Simulation summary

Formula & System & Method & Remark & Interlayer separation measured between the facing planes of atoms [Å] & Frequency of the shearing vibration between rigid layers [cm⁻¹] & Wavenumber of the rigid-layer breathing mode [cm⁻¹] \\
\hline
an antiparallel bilayer of MoGe2N4 in AbBcBbA BaAcAaB stacking & sites lettered from the bottom, anions in capitals & DFT (LDA) & not checked against measurements & 2.726 & 22.9 & 29.3 \\